thermal ALD of Ru on Ru(0001) using Ru(MeCp)2 followed by N2O, doses: 10 Pa for 2 s then 100 Pa for 10 s, with 5 s purges | a mean-field microkinetic model on r²SCAN+rVV10//rev-vdW-DF2 (worse than guessing on published processes) (remark: this model missed its lab check; the model has no sink for the precursor's carbon, so any that stays limits growth; no growth of Ru, with solid C favoured; that may be false, as this functional puts deposition too far uphill) | net Ru GPC at 100 °C 0.00 atoms/nm² | net Ru GPC at 200 °C 0.00 atoms/nm² | net Ru GPC at 300 °C 0.048 atoms/nm²
amorphous In-Ga-Zn-O (In:Ga:Zn = 1:3:2), In atom (bonded to 5 O; 3.42 Å from the defect) at an O vacancy (charge 0; the missing O was bonded to 1 In, 1 Ga and 1 Zn; nearest metals Ga at 1.4 Å, Zn at 1.6 Å, In at 2.4 Å, Ga at 3.1 Å and In at 3.4 Å) | r2SCAN meta-GGA (remark: such values missed their lab check, which had only other elements; a learned potential made the glass) | ¹¹⁵In quadrupole coupling C_Q (eQV_zz/h) -266 MHz | quadrupolar asymmetry 0.64
cubic SrTiO3, N_O, Δμ_i = 0 for all elements, relative to the elemental phases | r²SCAN with HSE06 band edges (remark: not checked against measurements) | formation energy ΔE_f with the Fermi level at the center of the bandgap 5.04 eV | preferred defect charge q with the electron chemical potential at mid-gap -1 e
6-cation-layer free-standing (0001) slab of hexagonal wurtzite ZnO (P63mc), 2×2 supercell, 2 Cl⁻ adsorbed on the positive surface and as many H⁺ on the negative surface per 36 Å² cell | r²SCAN on r²SCAN+rVV10 geometries (remark: not checked against measurements) | γ_surf (mean of both faces, relative to the crystal and free HCl at 0 K) 0.15 J/m² | energy relative to bulk wurtzite (P63mc) and isolated HCl at 0 K 27.7 meV per cation
gas-phase reaction Ga(vinyl)Cl2 → GaHCl2 + C2H2 | transition-state theory on r²SCAN-D4//PBE0-D3(BJ) (remark: not checked against measurements) | base-10 logarithm of the high-pressure limiting rate constant (in s⁻¹) at 200 °C -14.0 | base-10 logarithm of the high-pressure limiting rate constant (in s⁻¹) at 300 °C -9.2 | base-10 logarithm of the high-pressure limiting rate constant (in s⁻¹) at 400 °C -5.8
the gas-phase dissociative ionization e⁻ + Sn(OH)(dmap) → Sn(dmap)⁺ + OH + 2 e⁻, dmap: 1-dimethylamino-2-propoxo | B2GP-PLYP-D3(BJ)//ωB97X-D3(BJ) (remark: not checked against measurements) | thermochemical threshold E_th(0 K) 9.43 eV
3C-SiC (F-43m), Ag on Si's site | DD-RSH-CAM (remark: less sure for a partly filled d or f shell) | ε(+/0) − E_v 0.54 eV | E_c − ε(+/0) 1.91 eV | ε(0/-) − E_v 1.78 eV | E_c − ε(0/-) 0.66 eV
reaction InCl3(CO)(g) + e⁻ → InCl2(CO)⁻(g) + Cl(g) | CCSD(T)//ωB97X-D3(BJ) (remark: not checked against measurements) | thermochemical threshold E_th(0 K) 0.57 eV
the gas-phase reaction Ir(C5Me5)(chd) → Ir(C5Me5) + chd, chd: 1,3-cyclohexadiene | a collision-limit estimate on ωB97M(2)//PBE0-D3(BJ) (remark: not checked against measurements) | log10 k_∞ (s⁻¹), upper bound, 200 °C -32.0 | log10 k_∞ (s⁻¹), upper bound, 300 °C -22.6 | log10 k_∞ (s⁻¹), upper bound, 400 °C -16.0
complex formation in water (C2H4O3 + [TiO(OH)4]²⁻ → [TiO(C2H2O3)(OH)2]²⁻ + 2 H2O), ligand, in any protonation state: glycolate | ωB97M-V/SMD//B3LYP-D4 with 12 explicit outer waters plus a DLPNO-CCSD(T) correction found without them (remark: not checked against measurements, and ωB97M-V/SMD's mean absolute error on binding constants is 1.8 log units) | log K at 25 °C 12.4
inward diffusion of S at the Si-terminated tetragonal MoSi2(112) surface, 1.2 S atoms/nm², from its most stable site on the surface to that up to 2.15 Å deep | RPBE on rescaled rev-vdW-DF2 geometries (remark: not checked against measurements; the saddle leads to a state with a displaced host atom) | overall activation energy (no ZPE) 5.38 eV
reaction Rh(C2H4)2(acac)* + O* → Rh(CH3C(O)CHC(CH2)O)(C2H4)2* + OH* on Rh(211), acac: acetylacetonate | rev-vdW-DF2 (remark: this method missed its lab check) | reaction barrier referenced to the separately adsorbed reactants 0.90 eV